Calculated properties

| crystal | space group | system | theory | result | lab value |
|---|---|---|---|---|---|
| TiNbCu4 | F-43m | - | MACE-MPA-0 (machine-learned potential) | lowest zone-center optical phonon frequency (negative if imaginary) 83.60 1/cm | - |
| calomel (mercurous chloride) | - | at the lattice parameters of HgBr | LDA | lowest zone-center optical phonon frequency (negative if imaginary) 35.64 1/cm | - |
| KNaH2O2 | Pm | - | SevenNet-l3i5+D3(BJ) (machine-learned potential) | lowest zone-center optical phonon frequency (negative if imaginary) -193.4 1/cm | - |
| Sr2CaCl6 | I4/mmm | - | PBE | lowest zone-center optical phonon frequency (negative if imaginary) -58.87 1/cm | - |
| LaZrNO2 | Pmma | - | PBEsol | lowest zone-center optical phonon frequency (negative if imaginary) -237.5 1/cm | - |
| CuCdO2 | P3m1 | - | MACE-MPA-0 (machine-learned potential) | lowest zone-center optical phonon frequency (negative if imaginary) 48.10 1/cm | - |
| TiWVC2 | R3m | - | PET-OMat-S (machine-learned potential) | lowest zone-center optical phonon frequency (negative if imaginary) 132.4 1/cm | - |
| tin monoxide (SnO) | Pmn2_1 | (010) in-plane biaxial strain of -3%, no out-of-plane cell relaxation | r2SCAN+rVV10 | lowest zone-center optical phonon frequency (negative if imaginary) 102.9 1/cm | - |
| zinc-blende boron phosphide | F-43m | (001) in-plane biaxial strain of +2.25%, no out-of-plane cell relaxation | PBE | lowest zone-center optical phonon frequency (negative if imaginary) 762.5 1/cm; mean electronic dielectric constant ε_∞ 9.201 | unstrained BP (zinc-blende, F-43m): electronic permittivity = 8.2 |
| AgAsO2 | C2 | +1.5% uniaxial strain along [001], other dimensions held | PBEsol | lowest zone-center optical phonon frequency (negative if imaginary) 48.88 1/cm; mean electronic dielectric constant ε_∞ 4.596; orientationally averaged refractive index in the long-wavelength limit 2.144 | - |
| W2IrAg | Pmm2 | - | PBE | lowest zone-center optical phonon frequency (negative if imaginary) 81.36 1/cm | - |
| Co6PtNi | P-6m2 | - | PET-OMat-S (machine-learned potential) | lowest zone-center optical phonon frequency (negative if imaginary) 101.8 1/cm | - |
| SrCa2Pd3O6 | Cmmm | - | MACE-MPA-0 (machine-learned potential) | lowest zone-center optical phonon frequency (negative if imaginary) -142.0 1/cm | - |
| InGa3Se4 | P3m1 | under biaxial strain of -0.5% in the (0001) plane | SevenNet-l3i5+D3(BJ) (machine-learned potential) | lowest zone-center optical phonon frequency (negative if imaginary) 17.83 1/cm | - |
| RuAl2 | I4/mmm | at 4 GPa | MACE-MPA-0 (machine-learned potential) | lowest zone-center optical phonon frequency (negative if imaginary) 241.7 1/cm | - |
| 2H-SiC | P63mc | +0.75% biaxial strain in the (0001) plane | rSCAN | lowest zone-center optical phonon frequency (negative if imaginary) 271.5 1/cm | - |
| Rb2Mg5Sn3 | I4/mmm | - | PET-OMAD-S (machine-learned potential) | lowest zone-center optical phonon frequency (negative if imaginary) -30.13 1/cm | - |
| Sr2Hf2SiCl5 | Immm | - | MACE-MPA-0 (machine-learned potential) | lowest zone-center optical phonon frequency (negative if imaginary) -40.69 1/cm | - |
| Mn5Co4Ni | P4/mmm | - | MACE-MPA-0 (machine-learned potential) | lowest zone-center optical phonon frequency (negative if imaginary) 91.58 1/cm | - |
| WSeTe | - | ultrathin sheet, uniaxially strained by +2.25% along a shortest lattice vector, transverse dimensions unchanged | CHGNet 0.3.0 (machine-learned potential) | lowest zone-center optical phonon frequency (negative if imaginary) 92.72 1/cm | - |
| AgAu2 | Immm | under biaxial strain of -3% in the (001) plane | PET-OMat-S (machine-learned potential) | lowest zone-center optical phonon frequency (negative if imaginary) 67.46 1/cm | - |
| CdI2-type rhodium ditelluride | - | - | PBE+D3(BJ) | lowest zone-center optical phonon frequency (negative if imaginary) 116.3 1/cm | - |
| Co3Ni5Si8 | Pm | - | SevenNet-l3i5 (machine-learned potential) | lowest zone-center optical phonon frequency (negative if imaginary) 95.77 1/cm | - |
| BiSbSe2Te | R3m | (0001) in-plane biaxial strain of +2.4%, no out-of-plane cell relaxation | PBE+D3(BJ) | lowest zone-center optical phonon frequency (negative if imaginary) 46.06 1/cm | - |